Compound & Symmetry & Case & Method & Result \\
\hline
Zn2Cd3S3Se2 & Imm2 & - & HSE12 & calculated E$_g$ 2.30 eV \\
CaPbHgO2Cl2 & Cm & - & HSE06 & density ρ 6.185 g cm⁻³; mean distance to the closest neighbouring atom 2.376 Å; a-axis lattice constant 12.06 Å; unit-cell parameter b 3.751 Å; c-axis length 7.710 Å; angle β between the conventional lattice vectors a and c 122.0 degrees \\
zirconium tungsten titanium telluride (Zr$_2$WTiTe$_8$) & C2/m & -1.5% isotropic strain within the (100) plane & rev-vdW-DF2 & density of states within about 0.4 eV of the Fermi energy 0.569 states/eV per atom; elastic strain energy 3.902 meV atom⁻¹; mean biaxial stress (tension positive) -1.466 GPa \\
Y$_4$N$_2$STe$_2$ & C2/m & - & r2SCAN & atomic volume 24.3 Å^3/atom \\